## conversion of surface-bound cyclo[C(CHCH2)CCCHCH] to cyclo[C(CHCH)CCCHCH] by O adatoms, with OH* as co-product, on Ru(10-15)
rev-vdW-DF2 results
remark: not checked against measurements
ΔE of reaction with adsorbates at infinite separation: 0.18 eV

## C2H2* + O* → CHC* + OH* on Mo(321)
rev-vdW-DF2 results
remark: not checked against measurements
ΔE of reaction with adsorbates at infinite separation: 0.47 eV